DFT results

[HSE] interstitial nitrogen near the interface of SiO2 on Si3N4, 1.1 Å into the amorphous SiO2 from interface 2, bonded to 1 N + 1 Si at charge +1, bonded to 3 Si at charge -3 (remark: one site in one model; a metastable level; includes a wider rearrangement of the stack; the defect moves or rebonds away from this site; not converged with the cell's size; this method missed its lab check): transition level above valence band of amorphous Si3N4 (-1/-2) = 3.35 eV, transition level below conduction band of amorphous Si3N4 (-1/-2) = 1.09 eV, transition level above valence band of amorphous SiO2 (-1/-2) = 5.68 eV, transition level below conduction band of amorphous SiO2 (-1/-2) = 1.79 eV
[TASK] extra H atom at an interstitial site near the amorphous Al2O3/amorphous Si3N4 interface, 1.1 Å into the amorphous Si3N4 from interface 2, bonded to 1 O at charge +1, bonded to 1 Al + 1 Si at charge -1 (remark: one site in one model; a metastable level in HSE06; its depth differs with its charge; the same calculation in HSE06 missed its lab check): transition level above valence band of amorphous Si3N4 (+1/0) = 1.58 eV